Computed values

a bilayer of α-In2Se3 (fourfold side up) on α-In2Se3 (fourfold side down) in AbBcA BaCcB stacking, under a vertical pressure of 2 GPa, sites lettered from the bottom, anions in capitals | r²SCAN+rVV10 (remark: not checked against measurements; a layer's own planes slip at some shifts, so it may keep its form only by symmetry) | energy of the top of the valence band measured from the vacuum level on the upper side, at 0.42 of the distance from Γ to K: -5.126 eV | contribution of layer 1 from the bottom to the valence band maximum: 51 % | contribution of layer 2 from the bottom to the valence band maximum: 49 % | CBM energy at the Γ point referenced to the top-surface vacuum level: -4.252 eV | fraction of the CBM probability density in layer 1 from the bottom: 48 % | fraction of the CBM probability density in layer 2 from the bottom: 52 %
WSSe on MoSe2 (bilayer, AbA CbC, Se-W-S bottom to top), sites lettered from the bottom, anions in capitals, strained to a common lattice | DFT-LDA (remark: not checked against measurements) | energy of the valence band top measured from the vacuum level above: -5.948 eV | vacuum-aligned CBM (top-side vacuum reference): -4.700 eV
bilayer of MoSSe (S-Mo-Se from the bottom) in AbA CbC stacking, sites lettered from the bottom, anions in capitals | optB86b-vdW (remark: not checked against measurements) | energy of the valence band top measured from the vacuum level above: -4.725 eV | vacuum-aligned CBM (top-side vacuum reference): -3.791 eV
a parallel bilayer of H-WTe2 on H-MoTe2 in AbA CaC stacking, sites lettered from the bottom, anions in capitals, strained to a common lattice | rev-vdW-DF2 (remark: not checked against measurements) | energy of the valence band top measured from the vacuum level above: -4.917 eV | vacuum-aligned CBM (top-side vacuum reference): -3.875 eV
parallel-aligned InSe homobilayer with AbbA-BccB stacking order, at +4% biaxial strain, sites lettered from the bottom, anions in capitals | rev-vdW-DF2 (remark: not checked against measurements) | energy of the valence band top measured from the vacuum level above: -5.693 eV | vacuum-aligned CBM (top-side vacuum reference): -5.312 eV
7-ML MoSe2 with AbA/BcB/CaC/AbA/BcB/CaC/AbA interlayer registry, sites lettered from the bottom, anions in capitals | DFT-LDA (remark: not checked against measurements) | energy of the valence band top measured from the vacuum level above: -5.271 eV | vacuum-aligned CBM (top-side vacuum reference): -4.659 eV
5-layer stack of BN in Ab Ba Cb Bc Cb stacking, sites lettered from the bottom, anions in capitals | HSE06 on r²SCAN+rVV10 geometries (remark: not checked against measurements) | energy of the top of the valence band measured from the vacuum level on the upper side, at 0.93 of the distance from Γ to K: -6.622 eV | contribution of layer 1 from the bottom to the valence band maximum: 0.00 % | contribution of layer 2 from the bottom to the valence band maximum: 2 % | contribution of layer 3 from the bottom to the valence band maximum: 22 % | contribution of layer 4 from the bottom to the valence band maximum: 43 % | contribution of layer 5 from the bottom to the valence band maximum: 33 %
van der Waals heterostructure of monolayer SnS2 on polar monolayer Ga2Se3 (α-In2Se3 structure), 1×1 on 1×1 cells, the polar layer strained to fit, the polar layer's dipole away from SnS2, which lies on its sixfold side | rev-vdW-DF2 (remark: not checked against measurements) | energy of the valence band top measured from the vacuum level above: -5.977 eV | vacuum-aligned CBM (top-side vacuum reference): -5.448 eV